DFT results

the (10-10) Cr1 Ge1 Nb1 surface (P-62m) (5.8 Å thin film) was studied in PET-OMat-S (machine-learned potential), where its surface energy equals 2.31 J/m².
Within LDA, PtNiSi2 (Pmc21) is found to have a density of states within about 0.2 eV of the Fermi level of 0.230 states/eV per atom.
Within HSE06@PBE, the (010) Al2 As3 In3 P2 surface (Cm) (6.2 Å thin film) is found to have an ionization potential of 5.69 eV.
Within GLLB-SC, a sheet of BN (P-6m2) (1 layer) (remark: doubtful) is found to have a mean electron mass of 1.30 electron masses.
the (001) tetragonal GeO2 surface (7.3 Å thin film) was studied in MS2, where its ionization potential equals 7.35 eV.
Within r²SCAN, Y2Ga2AlInN6 (P1) is found to have a calculated widest gap near the Fermi level of 2.512 eV and a calculated gap between filled and empty levels of 2.512 eV.
Within PBE, the (100) Ag2 Ni5 surface (C2/m) (15.3 Å thin film) is found to have a work function of 4.71 eV.
Within optB88-vdW, TaNbWSe6 (Cm) (remark: doubtful: the average over energy may be far from the value at the Fermi level itself, and can even change the other way) is found to have a density of states within about 0.4 eV of the Fermi level of 0.406 states/eV per atom.
Within HSE06, the (11-20) surface of InGaAlAs3 (P3m1) (4.2 Å film) is found to have a calculated band gap of 2.44 eV.
A sheet of TlI (Cmcm) (4 layers) was studied in LDA, where its electron affinity equals 3.36 eV. Experiment gives TlI (Cmcm) an electron affinity of 3 eV (p-type).
Within r²SCAN, the (010) Ge1 Si1 W1 surface (Cmmm) (4.0 Å thin film) (remark: doubtful: it includes the strain energy of another functional's geometry) is found to have a surface energy of 1.98 J/m².
the (110) Nb1 Ni1 Si1 surface (F-43m) (5.9 Å thin film) was studied in LDA, where its surface energy equals 2.24 J/m².